DFT results

When beta-VO(SO4) in Pnma is calculated with HSE, the theoretical energy band gap is 3.37 eV.
When BaY4Si5O17 in #11 is calculated with r²SCAN, the modulus of elasticity in shear is 53 GPa and the elastic modulus (E) is 139 GPa.
We ran r2SCAN+U on Cu2CoSiO5 in #12 and found that its density is 4.59 g/cm^3 and its energy relative to the most stable decomposition products is 36 meV per atom.
We ran r²SCAN on the (2 1 1) SrLa2Se4 surface in #122 and found that its γ_surf is 0.66 J m⁻².